Computed values

When a sheet of Nb3VTe8 (R-3m) (1 layer) is calculated with HSE06+D3(BJ) (remark: not the ground state; doubtful: it includes the strain energy of another functional's geometry), the heat of formation is -0.27 eV atom⁻¹.

We ran PBEsol on Hf2Mn3Fe (P63/mmc) and found that its lowest optical phonon frequency at Γ (imaginary shown as negative) is 76.74 cm-1.

We ran r2SCAN on a neutral Nb-on-W antisite in Nb2WSi3C6 (P3m1) (calculated in a cell of 48 atoms) and found that its average outward movement of the atoms coordinating the defect site is 0.069 Å and its maximum change in position of a host atom is 0.084 Å.

When Co6LiZnGa4 (I4/mmm) is calculated with r²SCAN+rVV10, the electronic density of states near the Fermi level (within about 0.4 eV) is 0.635 states/eV per atom and the ΔH_mix relative to Co3ZnGa2 (P4/mmm) and Co3LiGa2 (P4/mmm) is -17.23 meV atom⁻¹.